DFT results

Within ωB97M-V/SMD//B3LYP-D4, the aqueous reaction Si(OH)3-NHSiH3 + H3PO4 + H3O⁺ (Si–N cleavage, silicon nitride cluster model) (with 3 extra water molecules treated explicitly, 1 mol L⁻¹ preassembled etchant, via an associative pathway) (remark: this method missed its lab check; the change with temperature is unreliable; ωB97M-V's Si-N barriers are far below those from measured etch rates) is found to have an effective activation Gibbs energy at 80 °C (maximum rise above the lowest preceding minimum, reactants included) of 52.6 kJ mol⁻¹, a log10 of the Eyring rate constant per bond (s⁻¹) at 80 °C and 1 M preassociated etchant of 5.1, an effective activation Gibbs energy at 160 °C (maximum rise above the lowest preceding minimum, reactants included) of 70.6 kJ mol⁻¹ and a log10 of the Eyring rate constant per bond (s⁻¹) at 160 °C and 1 M preassociated etchant of 4.4.